Calculated properties

compound & symmetry & method & energy separation between the two highest valence bands [eV] \\
\hline
C8H8N2O2S4Zn & P-1 & r2SCAN+rVV10 & 0.00 \\